Simulation summary

Task: estimate the r²SCAN result for Ti at the coincidence interface of Rh(111) with Ti(0001) (one solute atom per 1.00 nm², matched at 16:13 surface cells, rotated by 13.9°, Ti strained by 1.6% and 1.6%) (remark: not checked against measurements; an idealized interface, with no sites tried inside the Ti; the conductor would break within itself first).
Answer: E(solute on Ti fracture surface) − E(substitutional solute in bulk Rh) 3.41 eV

Task: estimate the r²SCAN result for Sn at the Rh(111)/β-Si3N4(0001) coincidence interface (1.56 nm² of interface per solute atom, surface cell ratio 25:3, relative rotation 30°, residual Si3N4 strain 2% / 2%) (remark: not checked against measurements; an idealized interface, with no sites tried inside the Si3N4; the host has moments that may be an artifact; the fracture surfaces are metastable; includes a transfer of charge that parted faces wouldn't have).
Answer: fracture-surface segregation energy of a solute from a substitutional site in bulk Rh to the Si3N4 fracture surface, negative if bound 0.31 eV

Q: What does r²SCAN give for Ru segregated to the coincidence interface between Rh(111) and N-terminated wurtzite AlN(000-1) (0.75 nm² of interface per solute atom, surface cell ratio 4:3, relative rotation 30°, residual AlN strain -0.1% / -0.1%) (remark: not checked against measurements; an idealized interface, with no sites tried inside the AlN)?
A: The E_seg,FS (solute, bulk Rh substitutional site to Rh fracture surface, negative if bound) is -0.10 eV.

Task: estimate the r²SCAN result for Ru at the Σ7 (321)[-111] symmetric tilt grain boundary in fcc Rh (one solute atom per 0.81 nm²) (remark: not checked against measurements; the host has moments that may be an artifact).
Answer: solute energy at the most stable free-surface site on either side of the fracture, relative to substitutional solution in bulk Rh (negative = segregates) -0.07 eV